Within transition-state theory on r2SCAN+rVV10, the reaction Mg-O + H2O → Mg-OH + H-O of one molecule with one Mg-O bond in amorphous CaMgSi2O6 network (at one 1.91 Å bond picked as typical, with the attacked Mg bonded to 4 O, and the leaving O to 1 Si, 1 Mg and 1 Ca at angles of 98° and 142° to the bond) (remark: not checked against measurements; a learned potential made the glass; other bonds change too; includes the molecule's move from another atom, where it may react more easily; the attacked bond doesn't fully break; no tunnelling or back reaction) is found to have a log10 of the attempt frequency in s⁻¹ at 25 °C, including the zero-point energy factor of 13.3, a log10 of the attempt frequency in s⁻¹ at 400 °C, including the zero-point energy factor of 13.4 and a log10 of the attempt frequency in s⁻¹ at 900 °C, including the zero-point energy factor of 13.6.
The reaction Hf-O + H2 → Hf-H + H-O of one molecule with one Hf-O bond in amorphous HfSiO4 network (one typical reaction site, bond length 2.24 Å, first shell of the attacked Hf: 6 O, of the leaving O: 1 Si and 2 Hf at 104° and 127° to the bond) was studied in transition-state theory on r2SCAN+rVV10 (remark: not checked against measurements; a learned potential made the glass; the attacked bond doesn't fully break; no tunnelling or back reaction), where its log10 of the attempt frequency in s⁻¹ at 25 °C, including the zero-point energy factor equals 10.8, its log10 of the attempt frequency in s⁻¹ at 400 °C, including the zero-point energy factor equals 10.9 and its log10 of the attempt frequency in s⁻¹ at 900 °C, including the zero-point energy factor equals 10.8.
The reaction Si-OH + HCl → Si-Cl + H2O of one molecule with one Si-OH bond in amorphous SiO2 network averaging 1/6 OH group per Si atom (model stoichiometry Si36O75H6) (at one typical 1.62 Å bond of the attacked SiO4 unit, leaving O attached to 1 H and 1 Si, its other bond at 115° to this one) was studied in transition-state theory on r2SCAN+rVV10 (remark: not checked against measurements; the glass is a bond-switching model; rough, as the saddle's unstable mode wasn't resolved; leaves out any barrier to the bond's final parting; no tunnelling or back reaction), where its log10 of the attempt frequency in s⁻¹ at 25 °C, including the zero-point energy factor equals 11.1, its log10 of the rate constant in s⁻¹ from the pre-reaction complex at 400 °C equals 3.1, its reaction rate per bond at 400 °C in equilibrium with a gas reservoir at 1 bar (log10 of the value in s⁻¹) equals -3.5, its log10 of the attempt frequency in s⁻¹ at 400 °C, including the zero-point energy factor equals 11.5, its log10 of the rate constant in s⁻¹ from the pre-reaction complex at 900 °C equals 6.7 and its reaction rate per bond at 900 °C in equilibrium with a gas reservoir at 1 bar (log10 of the value in s⁻¹) equals 0.1.
Within transition-state theory on r2SCAN+rVV10, the reaction Si-O + H2 → Si-H + H-O of one molecule with one Si-O bond in amorphous Si2N2O network (one bond chosen as representative, 1.65 Å long, coordination 1 O + 3 N at the attacked Si and 2 Si at the leaving O, angle at that O 115°) (remark: not checked against measurements; a learned potential made the glass; no tunnelling or back reaction) is found to have a log10 of the attempt frequency in s⁻¹ at 900 °C, including the zero-point energy factor of 12.3.
The reaction Si-O + H2 → Si-H + H-O of one molecule with one Si-O bond in organosilica glass (SiCOH) with Si:CH3 = 3:2 (model composition Si27C18O45H54) (one bond chosen as representative, 1.61 Å long, coordination 4 O at the attacked Si and 2 Si at the leaving O, angle at that O 145°) was studied in transition-state theory on r2SCAN+rVV10 (remark: not checked against measurements; the glass is a bond-switching model; no tunnelling or back reaction), where its log10 of the attempt frequency in s⁻¹ at 900 °C, including the zero-point energy factor equals 8.9.
The reaction Si-CH3 + H2O → Si-OH + CH4 of one molecule with one Si-CH3 bond in hydrogenated amorphous silicon carbide (SiC:H) with 42% H (modelled as Si40C44H60) (at one 1.88 Å bond picked as typical, with the attacked Si bonded to 1 H and 3 C, and the leaving C to 3 H and 1 Si at angles of 109°, 111° and 115° to the bond) was studied in transition-state theory on r2SCAN+rVV10 (remark: not checked against measurements; the glass is a bond-switching model; no tunnelling or back reaction), where its log10 of the attempt frequency in s⁻¹ at 900 °C, including the zero-point energy factor equals 12.7.
Within transition-state theory on r2SCAN+rVV10, the reaction Al-O + NH3 → Al-NH2 + H-O of one molecule with one Al-O bond in amorphous HfAl2O5 (at one 1.79 Å bond picked as typical, with the attacked Al bonded to 4 O, and the leaving O to 1 Al and 2 Hf at angles of 120° and 128° to the bond) (remark: not checked against measurements; a learned potential made the glass; other bonds change too; includes the molecule's move from another atom, where it may react more easily; rough, as the saddle's unstable mode wasn't resolved; the attacked bond doesn't fully break; a higher saddle may lie on the way; no tunnelling or back reaction) is found to have a log10 of the attempt frequency in s⁻¹ at 25 °C, including the zero-point energy factor of 14.6, a log10 of the attempt frequency in s⁻¹ at 400 °C, including the zero-point energy factor of 13.9 and a log10 of the attempt frequency in s⁻¹ at 900 °C, including the zero-point energy factor of 13.8.
The reaction Si-N + HCl → Si-Cl + H-N of one molecule with one Si-N bond in a-SiCN:H with 39 at.% H (modeled as Si36N22C28H54) (at one 1.79 Å bond picked for a low product and as typical, with the attacked Si bonded to 4 N, and the leaving N to 3 Si at angles of 112° and 127° to the bond) was studied in transition-state theory on r2SCAN+rVV10 (remark: not checked against measurements; the glass is a bond-switching model; the highest of 3 saddles; a higher saddle may lie on the way; no tunnelling or back reaction), where its log10 of the attempt frequency in s⁻¹ at 900 °C, including the zero-point energy factor equals 11.2.
The reaction P-O + H2O → P-OH + H-O of one molecule with one P-O bond in borophosphosilicate glass with three B and two P to 14 Si (modelled as Si28B6P4O75) (at one 1.57 Å bond picked as typical, with the attacked P bonded to 4 O, and the leaving O to 1 P and 1 Si at an angle of 127° to the bond) was studied in transition-state theory on r2SCAN+rVV10 (remark: not checked against measurements; the glass is a bond-switching model; other bonds change too; the highest of 3 saddles; the H passes by way of another atom; includes the molecule's move from another atom, where it may react more easily; rough, as the saddle's unstable mode wasn't resolved; a higher saddle may lie on the way; no tunnelling or back reaction), where its log10 of the attempt frequency in s⁻¹ at 25 °C, including the zero-point energy factor equals 13.6, its log10 of the rate constant in s⁻¹ from the pre-reaction complex at 400 °C equals 1.2, its log10 of the attempt frequency in s⁻¹ at 400 °C, including the zero-point energy factor equals 13.5, its log10 of the rate constant in s⁻¹ from the pre-reaction complex at 900 °C equals 6.5 and its log10 of the attempt frequency in s⁻¹ at 900 °C, including the zero-point energy factor equals 13.5.
The reaction Si-O + HF → Si-F + H-O of one molecule with one Si-O bond in amorphous SiOC (9 at.% C, no H, modeled as Si42C10O64) (one bond chosen as representative, 1.61 Å long, coordination 4 O at the attacked Si and 2 Si at the leaving O, angle at that O 122°) was studied in transition-state theory on r2SCAN+rVV10 (remark: not checked against measurements; the glass is a bond-switching model; the attacked bond doesn't fully break; no tunnelling or back reaction), where its log10 of the attempt frequency in s⁻¹ at 25 °C, including the zero-point energy factor equals 13.4, its log10 of the rate constant in s⁻¹ from the pre-reaction complex at 400 °C equals 3.6, its reaction rate per bond at 400 °C in equilibrium with a gas reservoir at 1 bar (log10 of the value in s⁻¹) equals 0.1, its log10 of the attempt frequency in s⁻¹ at 400 °C, including the zero-point energy factor equals 12.5, its log10 of the rate constant in s⁻¹ from the pre-reaction complex at 900 °C equals 7.1 and its reaction rate per bond at 900 °C in equilibrium with a gas reservoir at 1 bar (log10 of the value in s⁻¹) equals 2.5.
The reaction Si-N + H2 → Si-H + H-N of one molecule with one Si-N bond in hydrogenated silicon nitride glass (SiN:H, H atomic fraction 20%) represented by Si44N62H26 (attack on Si bonded to 4 N, cleaving one typical 1.71 Å bond to N that links 3 Si, at 117° and 126° to that bond) was studied in transition-state theory on r2SCAN+rVV10 (remark: not checked against measurements; the glass is a bond-switching model; the attacked bond doesn't fully break; no tunnelling or back reaction), where its log10 of the attempt frequency in s⁻¹ at 900 °C, including the zero-point energy factor equals 11.8.
The reaction Si-O + HCl → Si-Cl + H-O of one molecule with one Si-O bond in P-doped silica glass (PSG, atomic P/Si = 1/8, Si32P4O74 supercell) (one bond chosen as representative, 1.61 Å long, coordination 4 O at the attacked Si and 2 Si at the leaving O, angle at that O 158°) was studied in transition-state theory on r2SCAN+rVV10 (remark: not checked against measurements; the glass is a bond-switching model; no tunnelling or back reaction), where its log10 of the attempt frequency in s⁻¹ at 25 °C, including the zero-point energy factor equals 11.5, its log10 of the rate constant in s⁻¹ from the pre-reaction complex at 400 °C equals -4.6, its reaction rate per bond at 400 °C in equilibrium with a gas reservoir at 1 bar (log10 of the value in s⁻¹) equals -9.5, its log10 of the attempt frequency in s⁻¹ at 400 °C, including the zero-point energy factor equals 11.7, its log10 of the rate constant in s⁻¹ from the pre-reaction complex at 900 °C equals 2.4 and its reaction rate per bond at 900 °C in equilibrium with a gas reservoir at 1 bar (log10 of the value in s⁻¹) equals -3.2.
Within transition-state theory on r2SCAN+rVV10, the reaction Si-O + H2 → Si-H + H-O of one molecule with one Si-O bond in organosilicate glass (SiCOH) with CH2 as a quarter of its bridges (modelled as Si32C16O48H32) (at one 1.62 Å bond picked for a low product, with the attacked Si bonded to 4 O, and the leaving O to 2 Si at an angle of 162° to the bond) (remark: not checked against measurements; the glass is a bond-switching model; no tunnelling or back reaction) is found to have a log10 of the attempt frequency in s⁻¹ at 25 °C, including the zero-point energy factor of 10.4, a log10 of the rate constant in s⁻¹ from the pre-reaction complex at 400 °C of -8.1, a reaction rate per bond at 400 °C in equilibrium with a gas reservoir at 1 bar (log10 of the value in s⁻¹) of -11.6, a log10 of the attempt frequency in s⁻¹ at 400 °C, including the zero-point energy factor of 10.2, a log10 of the rate constant in s⁻¹ from the pre-reaction complex at 900 °C of -0.4 and a reaction rate per bond at 900 °C in equilibrium with a gas reservoir at 1 bar (log10 of the value in s⁻¹) of -3.8.
The reaction Si-O + HF → Si-F + H-O of one molecule with one Si-O bond in organosilicate glass (SiCOH) with CH3/Si = 1 (Si22C22O33H66 model) (one bond chosen as representative, 1.63 Å long, coordination 3 O + 1 C at the attacked Si and 2 Si at the leaving O, angle at that O 133°) was studied in transition-state theory on r2SCAN+rVV10 (remark: not checked against measurements; the glass is a bond-switching model; no tunnelling or back reaction), where its log10 of the attempt frequency in s⁻¹ at 25 °C, including the zero-point energy factor equals 12.9, its log10 of the rate constant in s⁻¹ from the pre-reaction complex at 400 °C equals 3.7, its reaction rate per bond at 400 °C in equilibrium with a gas reservoir at 1 bar (log10 of the value in s⁻¹) equals -1.2, its log10 of the attempt frequency in s⁻¹ at 400 °C, including the zero-point energy factor equals 12.3, its log10 of the rate constant in s⁻¹ from the pre-reaction complex at 900 °C equals 7.2 and its reaction rate per bond at 900 °C in equilibrium with a gas reservoir at 1 bar (log10 of the value in s⁻¹) equals 1.7.
Within transition-state theory on r2SCAN+rVV10, the reaction Si-H + H2O → Si-OH + H2 of one molecule with one Si-H bond in a-Si:H with 10 at.% H (H12Si108 model) (at one 1.5 Å bond picked for a low product, with the attacked Si bonded to 1 H and 3 Si, and the leaving H to 1 Si) (remark: not checked against measurements; a learned potential made the glass; no tunnelling or back reaction) is found to have a log10 of the attempt frequency in s⁻¹ at 25 °C, including the zero-point energy factor of 13.5, a log10 of the rate constant in s⁻¹ from the pre-reaction complex at 400 °C of 1.7, a log10 of the attempt frequency in s⁻¹ at 400 °C, including the zero-point energy factor of 12.2, a log10 of the rate constant in s⁻¹ from the pre-reaction complex at 900 °C of 5.7 and a log10 of the attempt frequency in s⁻¹ at 900 °C, including the zero-point energy factor of 11.7.
The reaction Ta-O + NH3 → Ta-NH2 + H-O of one molecule with one Ta-O bond in amorphous Ta2O5 network (local geometry of one site selected for a low transition state: Ta–O 2.04 Å, Ta–O–Ta 110°, 6 O nearest neighbours at the attacked Ta, 2 Ta at the leaving O) was studied in transition-state theory on r2SCAN+rVV10 (remark: not checked against measurements; a learned potential made the glass; other bonds change too; includes the molecule's move from another atom, where it may react more easily; the attacked bond doesn't fully break; no tunnelling or back reaction), where its log10 of the attempt frequency in s⁻¹ at 25 °C, including the zero-point energy factor equals 14.3, its log10 of the attempt frequency in s⁻¹ at 400 °C, including the zero-point energy factor equals 13.8 and its log10 of the attempt frequency in s⁻¹ at 900 °C, including the zero-point energy factor equals 13.7.
Within transition-state theory on r2SCAN+rVV10, the reaction Ge-S + HF → Ge-F + H-S of one molecule with one Ge-S bond in amorphous GeS2 (at one 2.27 Å bond picked as typical, with the attacked Ge bonded to 4 S, and the leaving S to 2 Ge at an angle of 82° to the bond) (remark: not checked against measurements; a learned potential made the glass; no tunnelling or back reaction) is found to have a log10 of the attempt frequency in s⁻¹ at 25 °C, including the zero-point energy factor of 13.5, a log10 of the rate constant in s⁻¹ from the pre-reaction complex at 400 °C of 3.9, a reaction rate per bond at 400 °C in equilibrium with a gas reservoir at 1 bar (log10 of the value in s⁻¹) of -0.8, a log10 of the attempt frequency in s⁻¹ at 400 °C, including the zero-point energy factor of 13.2, a log10 of the rate constant in s⁻¹ from the pre-reaction complex at 900 °C of 7.8 and a reaction rate per bond at 900 °C in equilibrium with a gas reservoir at 1 bar (log10 of the value in s⁻¹) of 2.4.
The reaction Si-O + NH3 → Si-NH2 + H-O of one molecule with one Si-O bond in FSG (SiOF) with 7 at.% F (modeled as Si36F8O68) (one bond chosen as representative, 1.62 Å long, coordination 4 O at the attacked Si and 2 Si at the leaving O, angle at that O 141°) was studied in transition-state theory on r2SCAN+rVV10 (remark: not checked against measurements; the glass is a bond-switching model; no tunnelling or back reaction), where its log10 of the attempt frequency in s⁻¹ at 900 °C, including the zero-point energy factor equals 10.5.
The reaction Si-O + H2O → Si-OH + H-O of one molecule with one Si-O bond in amorphous Si4O5N2 network (one site picked for a low-lying TS, d(Si–O) = 1.65 Å, ∠Si–O–Si = 91°, attacked Si bound to 2 O + 2 N, leaving O to 2 Si) was studied in transition-state theory on r2SCAN+rVV10 (remark: not checked against measurements; a learned potential made the glass; the highest of 2 saddles; no tunnelling or back reaction), where its log10 of the attempt frequency in s⁻¹ at 25 °C, including the zero-point energy factor equals 14.3, its log10 of the rate constant in s⁻¹ from the pre-reaction complex at 400 °C equals 11.7, its reaction rate per bond at 400 °C in equilibrium with a gas reservoir at 1 bar (log10 of the value in s⁻¹) equals 4.8, its log10 of the attempt frequency in s⁻¹ at 400 °C, including the zero-point energy factor equals 13.6, its log10 of the rate constant in s⁻¹ from the pre-reaction complex at 900 °C equals 12.3 and its reaction rate per bond at 900 °C in equilibrium with a gas reservoir at 1 bar (log10 of the value in s⁻¹) equals 4.7.
Within transition-state theory on r2SCAN+rVV10, the reaction Si-O + NH3 → Si-NH2 + H-O of one molecule with one Si-O bond in normal-density amorphous SiO2 generated by bond switching (one bond chosen as representative, 1.61 Å long, coordination 4 O at the attacked Si and 2 Si at the leaving O, angle at that O 132°) (remark: not checked against measurements; the glass is a bond-switching model; the attacked bond doesn't fully break; no tunnelling or back reaction) is found to have a log10 of the attempt frequency in s⁻¹ at 25 °C, including the zero-point energy factor of 11.8, a log10 of the rate constant in s⁻¹ from the pre-reaction complex at 400 °C of -4.2, a reaction rate per bond at 400 °C in equilibrium with a gas reservoir at 1 bar (log10 of the value in s⁻¹) of -8.7, a log10 of the attempt frequency in s⁻¹ at 400 °C, including the zero-point energy factor of 11.1, a log10 of the rate constant in s⁻¹ from the pre-reaction complex at 900 °C of 2.1 and a reaction rate per bond at 900 °C in equilibrium with a gas reservoir at 1 bar (log10 of the value in s⁻¹) of -2.8.
Within transition-state theory on r2SCAN+rVV10, the reaction Zr-O + H2O → Zr-OH + H-O of one molecule with one Zr-O bond in amorphous Zr2Al2O7 network (at a representative 2.28 Å Zr–O bond, with the attacked Zr coordinated by 8 O, and the leaving O by 2 Al and 2 Zr at 99°, 102° and 135° to that bond) (remark: not checked against measurements; a learned potential made the glass; other bonds change too; the highest of 2 saddles; rough, as the saddle's unstable mode wasn't resolved; the attacked bond doesn't fully break; a higher saddle may lie on the way; no tunnelling or back reaction) is found to have a log10 of the attempt frequency in s⁻¹ at 25 °C, including the zero-point energy factor of 12.6, a log10 of the attempt frequency in s⁻¹ at 400 °C, including the zero-point energy factor of 12.7 and a log10 of the attempt frequency in s⁻¹ at 900 °C, including the zero-point energy factor of 12.8.
The reaction Si-O + HF → Si-F + H-O of one molecule with one Si-O bond in amorphous Si40O40N18C10H14 cell representing SiOCN with 11 at.% H (at one 1.65 Å bond picked for a low transition state, with the attacked Si bonded to 1 O, 2 N and 1 C, and the leaving O to 2 Si at an angle of 121° to the bond) was studied in transition-state theory on r2SCAN+rVV10 (remark: not checked against measurements; the glass is a bond-switching model; the highest of 2 saddles; no tunnelling or back reaction), where its log10 of the attempt frequency in s⁻¹ at 900 °C, including the zero-point energy factor equals 12.0.